Computed values

According to r2SCAN+rVV10, an unsupported (110) slab of rutile TiO$_2$ (space group P42/mnm) containing 4 cation layers (2×1 cell, with 2 HF taken up on each face per 38 Å² cell) (remark: not checked against measurements; sensitive to the arrangement of H; the k-mesh can miss a band edge) has an average bulk-based EA of the two surfaces of 5.00 eV.

According to one-shot HSE06 on r2SCAN+rVV10 orbitals and geometries, an unsupported 8-cation-layer ZrO$_2$ (112) slab cleaved from the tetragonal P42/nmc phase (indexed on a 3.6 × 3.6 × 5.2 Å cell, bare) (remark: not checked against measurements; it may have no barrier to the lower form; only metastable; the k-mesh can miss a band edge) has an average bulk-based EA of the two surfaces of 1.18 eV.

At the r2SCAN+rVV10 level, an unsupported 8-cation-layer (011) slab cleaved from ferroelectric o-HfO$_2$ (Pca21) (polar axis c, with 1 × (NH2⁻ added on the positive face and H⁺ added on the negative face) per 37 Å² cell) (remark: not checked against measurements; sensitive to the arrangement of H; the k-mesh can miss a band edge) shows a bulk-based EA of the positively polarized surface of 2.15 eV and a bulk-referenced electron affinity (negative polarization face) of 1.18 eV.

At the r2SCAN+rVV10 level, a free-standing (010) film of 6 cation layers cut from polar orthorhombic (Pca21) Hf0.5Zr0.5O2 (polar axis c, Hf and Zr in alternate planes, with 1 × (O replaced by NH) on each face per 27 Å² cell) (remark: not checked against measurements; sensitive to the arrangement of H; the k-mesh can miss a band edge) shows a depth of the bulk conduction band minimum below the higher of the two surface vacuum levels of 2.32 eV and an electron affinity (EA) based on the bulk conduction band edge, on the side where the vacuum level is lower of 2.29 eV.

At the r2SCAN+rVV10 level, a free-standing (100) film of 6 cation layers cut from body-centred tetragonal (P42/mnm) GaN (indexed on a 5.5 × 5.5 × 3.2 Å cell, 2×1 cell, with 2 H2O taken up on each face per 35 Å² cell) (remark: not checked against measurements; sensitive to the arrangement of H; the k-mesh can miss a band edge) shows an average bulk-based EA of the two surfaces of 2.35 eV.

According to r2SCAN+rVV10, an unsupported (11-20) slab of corundum-type α-Al$_2$O$_3$ (space group R-3c) containing 3 cation layers (indexed on a 4.8 × 4.8 × 13.0 Å cell, bare) (remark: not checked against measurements; it may have no barrier to the lower form; only metastable; the k-mesh can miss a band edge) has an average bulk-based EA of the two surfaces of 1.74 eV.

According to one-shot HSE06 on r2SCAN+rVV10 orbitals and geometries, a freestanding (100)-oriented cubic fluorite CeO$_2$ (Fm-3m) film 6 cation layers thick (with 1 H2O taken up on each face per 29 Å² cell) (remark: not checked against measurements; sensitive to the arrangement of H; one-shot gaps come out too wide in this compound; the k-mesh can miss a band edge) has an average electron affinity (EA) of the top and bottom surfaces of 2.75 eV and a calculated band gap (counting any surface states) of 4.4 eV.

According to one-shot HSE06 on r2SCAN+rVV10 orbitals and geometries, a freestanding (11-20)-oriented film of wurtzite AlN (P63mc, 10 cation layers thick) (with 1 NH3 taken up on each face per 27 Å² cell) (remark: not checked against measurements; sensitive to the arrangement of H; the k-mesh can miss a band edge) has an average bulk-based EA of the two surfaces of 0.91 eV.